gaseous TiF2(OH)2⁻, doublet, anion of: difluorodihydroxotitanium / ωB97X-D3(BJ) / zero-point energy 0.788 eV / harmonic frequency of the softest vibrational mode 113 1/cm / highest harmonic frequency 3872 1/cm